Compound & Symmetry & System & Method & Remark & Result \\
\hline
Zn$_2$SiO$_4$-III & Pnma & substitutional Al on the Si site & r²SCAN with HSE06 band edges & further charges may be stable & transition level above valence band (0/-1) 1.93 eV; transition level below conduction band (0/-1) 2.78 eV \\
Ba$_3$Zn$_6$Si$_4$TeO$_{20}$ & C2/m & (010) face, Zn termination above 2 O, from the bulk band edges & DFT (r2SCAN) & - & ionization potential 5.42 eV \\
Hf$_3$ZrO$_8$ & P$\bar{1}$ & O diffusion via vacancies, ion charge: -2, path: the easiest that leads in all three directions & r²SCAN on a learned potential's paths & - & migration barrier in all three directions 0.97 eV \\
Ba$_3$O$_2$S & P$\bar{3}$m1 & (10$\bar{1}$1) face, a half-occupied layer of S termination above Ba, from the bulk band edges & DFT (r2SCAN) & - & electron affinity 2.05 eV \\
Sr6Sc2Al4O15 & C2 & Al vacancy, site 4c at 0.19 0.04 0.76 & r²SCAN with HSE06 band edges & further charges may be stable & zero phonon line (electron capture at charge -2) 3.72 eV; relaxation energy (electron capture at charge -2) 1.60 eV; mean phonon energy (electron capture at charge -2) 52 meV; lower bound on the Huang Rhys factor (electron capture at charge -2) 30.6; classical barrier to nonradiative capture (electron capture at charge -2) 0.71 eV; emission peak if radiative (electron capture at charge -2) 2.12 eV \\
monoclinic ZrO$_2$ & - & Fe interstitial & r²SCAN with HSE06 band edges & further charges may be stable & unpaired electrons (charge +4) 4; unpaired electrons (charge +3) 3; unpaired electrons (charge 0) 2; unpaired electrons (charge -1) 1; unpaired electrons (charge -2) 0.00 \\
Sr$_6$SeS$_5$ & C2/m & missing Se atom & DD-RSH-CAM & further charges may be stable & transition level above valence band (+2/+1) 2.14 eV; transition level below conduction band (+2/+1) 2.01 eV; transition level above valence band (+1/0) 3.33 eV; transition level below conduction band (+1/0) 0.82 eV \\
Sr$_2$InTaO$_6$ & C2/m & substitutional Pm on the Sr site & r²SCAN with HSE06 band edges & - & emission width at 300 K (hole capture at charge 0) 0.69 eV \\
Tl$_9$SmTe$_6$ & I4/m & neutral missing Tl atom, 2a position, fractional coordinates 0, 0, 0, thallium-rich environment & r²SCAN+rVV10 & - & unrelaxed formation energy 0.95 eV \\
Ca$_4$Rh$_3$H$_{12}$ & Im$\bar{3}$m & - & DFT (r2SCAN) & - & formation energy -0.67 eV per atom \\
YZnAl & P6$_3$/mmc & neutral missing Al atom, Al-rich regime & DFT (r2SCAN) & - & unrelaxed formation energy 2.07 eV \\
α-NaNH$_2$ & Fddd & (001) face, Na termination above 2 H & DFT (r2SCAN) & - & outer atoms move out from slab middle (Na) -1.43 Å \\